Computed values

[r²SCAN] La4RhSn4 in C2/m, (20-1) surface: surface energy per unit area = 0.6 J/m^2
[HSE] As2O5 in C2/c, no. 15: calculated E_g = 3.9 eV
[r²SCAN+rVV10] GdSc23Te12Se24 in Pmm2 (remark: the magnetic order is undecided): maximum magnetic moment on an individual atom = 6.97 Bohr magnetons, μ_0M = 0.05 T, energetic preference for ferromagnetism over the lowest-lying alternative ordering = 0.0 meV per magnetic atom
[r²SCAN+rVV10] ZrMo2O8 in P-31c: E_f = -2.5 eV/atom
[r²SCAN] intermetallic Y3Pt4Al7 in C2/m, no. 12: net magnetic moment μ = 0.0 μB per atom
[r²SCAN] FeSi-type ReSi: minimum swap energy ΔE_swap over pairs of unlike atoms = 1.68 eV
[rev-vdW-DF2] Tl2SrTe2 in R-3m: net magnetic moment μ = 0.0 μB per atom
[r²SCAN+rVV10] cadmium beryllium selenide (Cd2BeSe3) in Cmc2_1, no. 36: shear elastic modulus = 23 GPa, modulus of elasticity = 61 GPa
[r²SCAN] intermetallic V4Fe2Pt3 in I4/mmm, no. 139: volume = 13 Å³ per atom
[r²SCAN] hafnium tantalum nitride (HfTa2N) in P4/nmm, no. 129, (001)-oriented surface: surface energy per unit area = 2.0 J/m^2
[GGA-PBEsol] intermetallic Hf2NiAl3 in R-3m, no. 166: volume = 16 Å³ per atom
[HSE] Bi11CuTa3ReO28 in P1, no. 1: net magnetic moment μ = 0.0 μB per atom
[r²SCAN] titanium molybdenum carbide (TiMo3C4) in P-3m1, no. 164: net magnetic moment μ = 0.0 μB per atom
[r²SCAN] intermetallic Co3IrPd4 in R-3m, no. 166: shear elastic modulus = 82 GPa, modulus of elasticity = 217 GPa
[HSE] Sr2CaZnGaAsO4 in P2_1/m, no. 11: calculated min. direct gap = 1.02 eV, calculated E_g (with SOC) = 0.94 eV
[RPBE] lead rhodium oxide (PbRh3O6) in Cmcm, no. 63, (001)-oriented surface: energy of adsorption of NH3 (GGA-RPBE) = -0.48 eV
[r²SCANh] Li3Pr4CuMo8O32 in C2, no. 5 (remark: 4f moments left out): net magnetic moment μ = 0.0 μB per atom
[r²SCAN+rVV10] Cu3PTe4(001) surface in I-42m, no. 121: E_vac − E_F = 4.7 eV
[r²SCAN] YFeNi4 in Cmmm: volume = 14 Å³ per atom
[the study of a defect (r²SCAN, against HSE06's band edges, with one trapped carrier's self-interaction removed)] rocksalt ZnO, Li_Zn center: impurity formation energy for a Fermi level at the center of the band gap = 0.13 eV
[r²SCAN+rVV10] Rh2ZnTe in Fm-3m, (111) surface: E_vac − E_F = 4.7 eV
[r²SCAN+rVV10] zirconium tin nitride (Zr2SnN4) in Fd-3m, no. 227, (100)-oriented surface: surface energy per unit area = 1.9 J/m^2
[r²SCAN+U+rVV10] copper titanium oxide (Cu2Ti5O12) in P2_1/c, no. 14: E_f = -2.7 eV/atom
[RPBE] Ti4GaGe3Sb3Te in P4/nmm, (001) surface: Cl adsorption energy (RPBE) = -0.46 eV